Calculated properties

Crystal  Space group  Case  Theory  Remark  Result
trigonal Nb4TaHfN6  P3m1  -  DFT-PBE  -  density of electronic states g(E) within roughly 0.4 eV on either side of the Fermi level 0.444 states/eV per atom
orthorhombic TiW2TaSe8  Pmm2  -  DFT (LDA)  -  density of electronic states g(E) within roughly 0.4 eV on either side of the Fermi level 0.523 states/eV per atom
tetragonal Al2TiBi3O9  P4/mmm  -  DFT-PBE  doubtful  density of electronic states g(E) within roughly 0.4 eV on either side of the Fermi level 0.183 states/eV per atom
orthorhombic Sn4Cu3Au  Pmma  under biaxial strain of +1% in the (001) plane  DFT-PBEsol  -  density of electronic states g(E) within roughly 0.4 eV on either side of the Fermi level 0.341 states/eV per atom; strain energy 1.525 meV per atom; average of the two in-plane principal stresses (tension taken as positive) 1.364 GPa